* amorphous oxide of In and Zn in the atomic ratio 2:1, O atom (of a hydroxyl; neighbours Zn at 2.05 Å (which has 4 O), In at 2.21 Å (5 O), In at 2.26 Å (4 O); H at 0.975 Å; 0.97 Å from the defect) at interstitial H (charge -1; as a hydroxyl; nearest metals Zn at 2.5 Å, Zn at 2.6 Å, Zn at 2.6 Å, In at 2.7 Å and In at 2.8 Å): LAK on r2SCAN geometries (remark: such values missed their lab check; a learned potential made the glass; it may ionize in a larger cell; metals trap two of the electrons, and in HSE06 such forms are almost never as stable as charge +1) ¹⁷O C_Q -6.77 MHz, asymmetry ηQ of the quadrupole coupling tensor 0.54
* amorphous oxide of In and Ga in the atomic ratio 2:1, O atom (bonded to 3 In and 1 Ga at 1.98 to 2.53 Å), defect-free, quenched sample 3: HSE06 on r2SCAN geometries (remark: such values missed their lab check; a learned potential made the glass) ¹⁷O C_Q 4.03 MHz
* amorphous In-Zn oxide (In:Zn = 1:2), O atom (bonded to 2 In and 2 Zn; 3.47 Å from the defect) at an O vacancy (charge 0; the missing O was bonded to 5 Zn; nearest metals Zn at 1.7 Å, Zn at 1.8 Å, Zn at 2.0 Å, Zn at 2.1 Å and Zn at 2.5 Å): LAK on r2SCAN geometries (remark: such values missed their lab check; a learned potential made the glass; it may ionize in a larger cell) ¹⁷O C_Q -3.30 MHz
* amorphous Ga2O3, O atom (bonded to 3 Ga; 3.69 Å from the defect) at interstitial H (charge +1; as a hydroxyl; nearest metals Ga at 2.4 Å, Ga at 2.5 Å, Ga at 2.5 Å, Ga at 2.6 Å and Ga at 3.0 Å): r2SCAN (remark: such values missed their lab check; a learned potential made the glass) ¹⁷O C_Q 5.88 MHz, asymmetry ηQ of the quadrupole coupling tensor 0.08
* amorphous multicomponent oxide with In, Ga and Zn cations in a mole ratio of 3:2:1, O atom (bonded to 4 In; 3.00 Å from the defect) at interstitial H (charge +1; as a hydroxyl; nearest metals In at 2.6 Å, In at 2.6 Å, Ga at 2.6 Å, Ga at 2.7 Å and In at 3.0 Å): r2SCAN (remark: such values missed their lab check; a learned potential made the glass) ¹⁷O C_Q 1.09 MHz, asymmetry ηQ of the quadrupole coupling tensor 0.41
* amorphous multicomponent oxide with In, Ga and Zn cations in a mole ratio of 1:3:6, O atom (neighbours Ga at 1.87 Å (which has 4 O), Ga at 1.88 Å (4 O), Zn at 2.00 Å (4 O); 3.69 Å from the defect) at interstitial H (charge -1; as H on metal; nearest metals Zn at 1.7 Å, Ga at 1.9 Å, Ga at 2.8 Å, In at 2.8 Å and Zn at 2.9 Å): LAK on r2SCAN geometries (remark: such values missed their lab check; a learned potential made the glass; usually not the lowest form at this charge) ¹⁷O C_Q 4.71 MHz, asymmetry ηQ of the quadrupole coupling tensor 0.53
* amorphous oxide of In and Ga in the atomic ratio 1:2, O atom (bonded to 3 Ga; 2.59 Å from the defect) at interstitial H (charge -1; as a hydroxyl; nearest metals Ga at 2.4 Å, Ga at 2.5 Å, Ga at 2.6 Å, Ga at 2.6 Å and In at 2.8 Å): r2SCAN (remark: such values missed their lab check; a learned potential made the glass; metals trap two of the electrons, and in HSE06 such forms are almost never as stable as charge +1; includes a lasting rearrangement of the glass) ¹⁷O C_Q 5.53 MHz, asymmetry ηQ of the quadrupole coupling tensor 0.67
* amorphous multicomponent oxide with In, Ga and Zn cations in a mole ratio of 4:1:1, O atom (of a hydroxyl; neighbours In at 2.21 Å (which has 5 O), In at 2.39 Å (5 O), In at 2.41 Å (5 O); H at 0.968 Å; 0.97 Å from the defect) at interstitial H (charge -1; as a hydroxyl; nearest metals In at 2.6 Å, In at 2.7 Å, In at 2.7 Å, In at 2.7 Å and In at 2.7 Å): r2SCAN (remark: such values missed their lab check; a learned potential made the glass; the structure isn't a minimum in HSE06; it may ionize in a larger cell; metals trap two of the electrons, and in HSE06 such forms are almost never as stable as charge +1) ¹⁷O C_Q -6.82 MHz, asymmetry ηQ of the quadrupole coupling tensor 0.53
* amorphous In-Ga-Zn oxide (In:Ga:Zn = 2:1:2), O atom (bonded to 3 In and 1 Zn; 3.07 Å from the defect) at an O vacancy (charge 0; the missing O was bonded to 2 In and 1 Zn; nearest metals In at 1.7 Å, In at 1.9 Å, Zn at 2.0 Å, Zn at 2.9 Å and Ga at 3.6 Å): HSE06 on r2SCAN geometries (remark: such values missed their lab check; a learned potential made the glass; the sign means little, as η is near 1) ¹⁷O C_Q 2.04 MHz
* amorphous In2O3, O atom (bonded to 4 In at 2.12 to 2.36 Å), defect-free, quenched sample 7: HSE06 on r2SCAN geometries (remark: such values missed their lab check; a learned potential made the glass) ¹⁷O C_Q -3.24 MHz
* amorphous oxide of Ga and Zn in the atomic ratio 5:1, O atom (bonded to 2 Ga and 1 Zn at 1.82 to 2.00 Å), defect-free, quenched sample 7: HSE06 on r2SCAN geometries (remark: such values missed their lab check; a learned potential made the glass) ¹⁷O C_Q 5.91 MHz
* amorphous oxide of Ga and Zn in the atomic ratio 1:5, O atom (bonded to 2 Ga and 1 Zn; 3.57 Å from the defect) at an O vacancy holding one H (charge +1; as H on metal; the missing O was bonded to 2 Ga and 1 Zn; nearest metals Ga at 1.9 Å, Ga at 2.0 Å, Zn at 2.6 Å, Zn at 3.0 Å and Zn at 3.4 Å): LAK on r2SCAN geometries (remark: such values missed their lab check; a learned potential made the glass) ¹⁷O C_Q 5.00 MHz
* amorphous Ga-Zn oxide (Ga:Zn = 2:1), O atom (bonded to 2 Ga and 1 Zn; 3.96 Å from the defect) at an O vacancy with one H 2.0 Å away (charge -1; as H on metal; the missing O was bonded to 2 Ga and 2 Zn; the metals nearest to the vacant site are Ga at 1.5 Å, Zn at 1.6 Å, Ga at 2.0 Å, Zn at 2.7 Å and Zn at 2.8 Å): r2SCAN (remark: such values missed their lab check; a learned potential made the glass; metals trap two of the electrons) ¹⁷O C_Q 5.21 MHz, asymmetry ηQ of the quadrupole coupling tensor 0.23
* amorphous oxide of In and Ga in the atomic ratio 1:5, O atom (bonded to 4 Ga; 3.76 Å from the defect) at an O vacancy (charge 0; the missing O was bonded to 3 Ga; nearest metals Ga at 1.4 Å, Ga at 1.7 Å, Ga at 2.8 Å, Ga at 3.1 Å and Ga at 3.3 Å): r2SCAN (remark: such values missed their lab check; a learned potential made the glass; includes a lasting rearrangement of the glass) ¹⁷O C_Q -2.16 MHz, asymmetry ηQ of the quadrupole coupling tensor 0.71
* amorphous multicomponent oxide with In, Ga and Zn cations in a mole ratio of 10:1:1, O atom (bonded to 2 In and 1 Zn; to 3 In and 1 Zn without the defect; 1.77 Å from the defect) at interstitial H (charge +1; as a hydroxyl; nearest metals Ga at 2.4 Å, In at 2.6 Å, In at 2.8 Å, In at 2.9 Å and Zn at 3.2 Å): HSE06 on r2SCAN geometries (remark: such values missed their lab check; a learned potential made the glass; includes a lasting rearrangement of the glass) ¹⁷O C_Q 3.65 MHz
* amorphous multicomponent oxide with In, Ga and Zn cations in a mole ratio of 1:4:1, O atom (bonded to 1 In and 2 Ga; 3.43 Å from the defect) at interstitial H (charge -1; as H on metal; nearest metals In at 1.9 Å, In at 2.1 Å, Ga at 2.8 Å, In at 3.0 Å and Ga at 3.0 Å): r2SCAN (remark: such values missed their lab check; a learned potential made the glass; usually not the lowest form at this charge) ¹⁷O C_Q 5.10 MHz, asymmetry ηQ of the quadrupole coupling tensor 0.68